Simulation summary

With DFT-PBEsol, we obtain for polar orthorhombic (Pca21) HfO2 with Ba on 3.12% of the cation sites and compensating vacancies on 1.56% of the O sites ((111) film at +3% biaxial strain, one quasi-random Hf31BaO63 cell) (remark: not checked against measurements) a computed band gap (counting any defect levels) of 3.99 eV. Calculations on B1-phase AlN with Zn occupying 12.5% and Mo occupying 4.17% of cation sites (stress-free, one quasi-random Al40Zn6Mo2N48 cell) with DFT-PBEsol (remark: the same calculation in HSE06 missed its lab check) yield a computed band gap (counting any defect levels) of 0.57 eV. With r2SCAN+rVV10, we obtain for anatase TiO2 with 2 Gd for Ti and 1 O vacancy in 16 formula units (lowest arrangement found, stress-free, space group P1) (remark: not checked against measurements; the anatase cell is probably only metastable; 4f levels left out) a computed band gap of 2.58 eV. Calculations on lanthanum–gallium co-doped tetragonal Hf0.5Zr0.5O2 (P42/nmc), on 6.25% and 6.25% of cation sites respectively, with 3.12% of O sites vacant as compensation (stress-free, one quasi-random Hf14Zr14La2Ga2O62 cell) with DFT-PBEsol (remark: not checked against measurements) yield a computed band gap (counting any defect levels) of 3.96 eV. Calculations on tetragonal (P42/nmc) ZrO2 with Gd on 6.25% of the cation sites, Si on 3.12% of the cation sites and compensating vacancies on 1.56% of the O sites (stress-free, one quasi-random Zr29Gd2SiO63 cell) with HSE06 on r2SCAN+rVV10 geometries (remark: not checked against measurements; 4f levels left out) yield a computed band gap (counting any defect levels) of 5.66 eV. Calculations on anatase TiO2 with 1 Y for Ti and 1 interstitial Li in 8 formula units (lowest arrangement found, stress-free, space group Cm) with DFT (LDA) (remark: not checked against measurements; functionals give different space groups) yield a computed band gap of 1.70 eV. With DFT-HSE06, we obtain for polar orthorhombic (Pca21) ZrO2 with 6.25% Si on the cation sites, the dopants filling adjacent cation planes in turn, normal to the b axis (stress-free, Zr30Si2O64 cell) (remark: not checked against measurements) a computed band gap (counting any defect levels) of 5.48 eV. Calculations on polar orthorhombic (Pca21) HfO2 with Lu on 6.25% of the cation sites and Nb on 6.25% of the cation sites (stress-free, one quasi-random Hf28Lu2Nb2O64 cell, lowest unconstrained path found for polarization reversal in 32 formula units) with HSE06 on r2SCAN+rVV10 geometries yield a computed band gap (at the transition state) of 4.64 eV.